Calculations on Ba$_{6}$Ag$_{2}$Al (Fmmm, #69) with r²SCAN+rVV10 yield a logarithmic volume derivative of the magnetic moment of 0.89 and a bulk modulus B of 15.8 GPa. Calculations on Cr$_{5}$Te$_{4}$Se$_{4}$ (C2/m, #12) with DFT (r2SCAN) yield a logarithmic volume derivative of the magnetic moment of 0.52 and a bulk modulus B of 48.9 GPa.